DFT results

compound	space group	case	method	remark	result	observed
rhombohedral Ga₇P₄Sb₃	R3m	-	GGA-PBEsol	-	shear modulus (Hill average) 39.67 GPa; Young's modulus (Hill average) 99.10 GPa; elastic constant C11 123.6 GPa; elastic constant C12 38.42 GPa; elastic constant C13 32.31 GPa; elastic constant C33 139.2 GPa	-
tetragonal IrAgCu₂	P4/mmm	-	r²SCAN	-	lowest optical phonon at the zone centre (negative if imaginary) 86.33 cm⁻¹	-
MgAgP	P4/nmm	-	rMS-RPBEl	-	energy of formation -0.29 eV per atom	-
cubic ordered Zr₀.₅Ti₀.₅F₃	Fm-3m	-	vdW-DF-C09	not the ground state	net moment 0.25 μB per atom	-
cubic ScAgZn₂	F-43m	-	PBEsol+SOC	-	energy of formation -0.28 eV per atom	-
PbCd3Te4	Cm	-	r²SCAN	-	hole mass (harmonic mean over directions) 0.575 m_e	-
2H-GaP	-	-	r²SCAN	-	bulk modulus 88 GPa	GaP (cubic, F-43m): bulk modulus = 89 GPa
tetragonal LuRu₂B₂	I4/mmm	-	PBEsol+U	-	volume 13.5 Å³ per atom	-
cubic AgZnGe	F-43m	-	SevenNet-l3i5 (machine-learned potential)	-	elastic constant C11 67.05 GPa; elastic constant C12 75.46 GPa; elastic constant C44 -0.72 GPa	-
orthorhombic La₄PtIn₃	Pmm2	same cell size and shape as La₄NiIn₃	GGA-PBEsol	-	theoretical band gap 0.00 eV	-
cubic AlB₃N₄	P-43m	16 GPa	HSE	-	theoretical band gap 5.07 eV	-
HfSiGe2O8	C2/m	-	PET-OMAD-S (machine-learned potential)	without LO-TO splitting	top optical phonon 817 cm⁻¹	-